According to DFT-PBEsol, the (10-10) surface of Mg-Y-Ir-Pt compound Mg3Y3IrPt2 (P-62m) (12.6 Å film) has a DOS near E_F (about ±0.2 eV) of 0.671 states/eV per atom.
At the r2SCAN+rVV10 level, the (001) surface of Co-Pd-Ni compound CoPd2Ni5 (Immm) (7.5 Å film) shows a DOS near E_F (about ±0.2 eV) of 1.064 states/eV per atom, a spin polarization near the Fermi level of -75.35 % and a highest spin moment of any atom of 1.931 Bohr magnetons.
At the r2SCAN+SOC level, the (100) surface of Ti-Ta-W-Mo compound TiTa2W2Mo4 (C2/m) (19.2 Å film) shows a DOS near E_F (about ±0.2 eV) of 0.646 states/eV per atom.
At the DFT-r2SCAN level, a slab model of the (001) surface of radium gold oxide (Ra2AuO3) (about 13 Å thick (on the ordered crystal's own axes), with Sr for the outermost Ra) shows a DOS near E_F (about ±0.2 eV) of 0.068 states/eV per atom.
At the optB88-vdW level, the (10-11) surface of IrPt (R-3m) (7.1 Å film) shows a DOS near E_F (about ±0.2 eV) of 1.487 states/eV per atom.
At the DFT-HSE06 level, the Ce-Ga compound CeGa2 (P6/mmm) shows a DOS near E_F (about ±0.2 eV) of 0.400 states/eV per atom, a spin polarization near the Fermi level of 0.51 % and a highest spin moment of any atom of 0.972 Bohr magnetons.
According to vdW-DF, the (11-20) surface of Hf2InC (R3m) (9.8 Å film) has a DOS near E_F (about ±0.2 eV) of 0.695 states/eV per atom.
According to HSEsol, the (100) surface of RhAl8 (I4/mmm) (8.4 Å film) has a DOS near E_F (about ±0.2 eV) of 0.319 states/eV per atom.
At the DFT-PBEsol level, the ordered Hf0.5Ti0.5Ni(010) surface (P2_1/m) (7.9 Å film) shows a DOS near E_F (about ±0.2 eV) of 0.988 states/eV per atom.
At the HISS level, the (110) surface of Ca-Zr-Pd compound Ca3ZrPd4 (P4/mmm) (9.6 Å film) (remark: doubtful) shows a DOS near E_F (about ±0.2 eV) of 0.445 states/eV per atom.
At the DFT-r2SCAN level, the (100) surface of Nb2CuSi2 (Immm) (7.3 Å film) shows a DOS near E_F (about ±0.2 eV) of 0.672 states/eV per atom.
According to DFT-PBEsol, a slab model of the (110) surface of Mg-Zn-Ga compound Mg4ZnGa (about 12 Å thick, with Al for the outermost Ga) has a DOS near E_F (about ±0.2 eV) of 0.477 states/eV per atom.
According to DFT-r2SCAN, the (001) surface of Hf-Nb-Ru compound Hf5NbRu6 (Immm) (20.3 Å film) has a DOS near E_F (about ±0.2 eV) of 0.426 states/eV per atom.
According to optB88-vdW, the (10-10) surface of Mg-Y-Au compound Mg3Y2Au4 (P-3m1) (8.2 Å film) (remark: doubtful) has a DOS near E_F (about ±0.2 eV) of 0.593 states/eV per atom.
At the DFT-HSE06 level, the Ca-Rh compound Ca2Rh (I4/mcm) shows a DOS near E_F (about ±0.2 eV) of 0.459 states/eV per atom.
At the DFT-r2SCAN level, the (100) surface of strontium platinum zinc germanide (SrPt2ZnGe) (I-4m2) (8.7 Å film) (remark: doubtful) shows a DOS near E_F (about ±0.2 eV) of 0.414 states/eV per atom.
According to DFT-r2SCAN, the (10-11) surface of Au-Ag-Sn compound Au2AgSn4 (R-3m) (11.6 Å film) has a DOS near E_F (about ±0.2 eV) of 0.401 states/eV per atom.
At the DFT-r2SCAN level, platinum palladium silicide (PtPdSi2) (P2_1/m) shows a DOS near E_F (about ±0.2 eV) of 0.229 states/eV per atom.
According to MS0, the (110) surface of Ag-Cu compound Ag9Cu (P4/mmm) (8.1 Å film) has a DOS near E_F (about ±0.2 eV) of 0.287 states/eV per atom.
At the TM level, rubidium potassium platinum oxide (RbKPt2O4) (Amm2) shows a DOS near E_F (about ±0.2 eV) of 0.589 states/eV per atom.
At the BEEF-vdW level, the (010) surface of copper iodide (Cu2I3) (Cc) (12.3 Å film) shows a DOS near E_F (about ±0.2 eV) of 0.962 states/eV per atom.
At the DFT-HSE06 level, the (10-10) surface of Cr-Al compound Cr2Al (P-3m1) (14.1 Å film) shows a DOS near E_F (about ±0.2 eV) of 0.509 states/eV per atom.
According to r2SCAN+D3(BJ), the (010) surface of tantalum tungsten carbide (Ta3W2C5) (Immm) (4.4 Å film) has a DOS near E_F (about ±0.2 eV) of 0.454 states/eV per atom.
According to DFT-r2SCAN, the (101) surface of Y2RhAl4Ge2 (I4/mmm) (8.1 Å film) has a DOS near E_F (about ±0.2 eV) of 0.568 states/eV per atom.